Sr(AsF6)2 (strontium hexafluoroarsenate) (space group Pm-3m, cubic) by r2SCAN -> electrons per atom (filled shells, As 4s) 0.6, band centre from the valence band top (filled shells, As 4s) -8.62 eV, electrons per atom (filled shells, As 4p) 0.9, band centre from the valence band top (filled shells, As 4p) -4.83 eV, electrons per atom (filled shells, F 2p) 5.6, band centre from the valence band top (filled shells, F 2p) -2.04 eV
Cu3Au-type NiPt3 by r2SCAN -> electrons per atom (filled shells, Ni 3d) 8.7, band centre from the Fermi level (filled shells, Ni 3d) -2.02 eV, electrons per atom (filled shells, Pt 5d) 8.9, band centre from the Fermi level (filled shells, Pt 5d) -3.65 eV